Crystal; Space group; Case; Method; Result
CGeSi6Sn4; P-4m2; superlattice period 1 + 1; PET-OMAD-S (machine-learned potential); E_f 0.34 eV atom⁻¹
CdHg2STe2; P3m1; -; DFT-LDA; computed band-gap energy 0.00 eV
Bi2Te3; -; 2D sheet; RPBE+D3; electron affinity 4.30 eV
GaIrRe6; P4/mmm; superlattice period 1 + 1; DFT (r2SCAN); N(E) within ~0.4 eV of EF 0.919 states/eV per atom
AgFLi; C2/m; superlattice period 2 + 2; DFT (PBEsol); "density 5.325 g/cm3; ⟨dNN⟩ 2.145 Å; length of lattice vector a 5.148 Å; b lattice parameter 5.189 Å; c lattice constant 6.249 Å; conventional unit cell angle β 90.73 degrees"
Sc2SeTe2; -; 2D sheet, bilayer, parallel stacking, Te over Sc; PBE+D3(BJ); "length of lattice vector a 4.009 Å; ⟨dNN⟩ 2.775 Å; thickness between the outermost atoms 16.56 Å; centre-to-centre interlayer spacing 9.860 Å"
Ga2SSe; -; 2D sheet, bilayer, parallel stacking, S over Se; HSE06@PBE; computed minimum direct band gap 2.728 eV
Co2CrSb2Ti; R3m; -; DFT (PBEsol); V/N 16.1 Å³/atom